crystal & symmetry & system & method & remark & smallest-magnitude principal value of the ¹⁷O hyperfine tensor [MHz] & ¹⁷O principal hyperfine coupling constant (middle by magnitude) [MHz] & largest-magnitude principal value of the ¹⁷O hyperfine tensor [MHz] & A_iso^core(¹⁷O) [MHz] \\
\hline
monoclinic hafnia & P21/c & C on the O site neighboring F on the O site (C(O)–F(O)), charge 0, spin 1/2, on the O site with 4 Hf at a mean 2.20 Å and the O site with 3 Hf at a mean 2.08 Å, about C1 symmetry, nucleus: O with 4 Hf at 2.13 to 2.27 Å, 2.75 Å from the atom with the most spin & HSE & this charge is never the stable one & -7.18 & -7.43 & -24.2 & 4.28 \\
alpha-quartz SiO2 & P3221 & Ga on Si's site next to N on O's site, charge 0, spin 1, about C1 symmetry, nucleus: O with 1 Si at 1.59 Å and 1 Ga at 1.77 Å, 2.8 Å from the atom with the most spin & HSE & - & -2.58 & -3.09 & -14.8 & 3.15 \\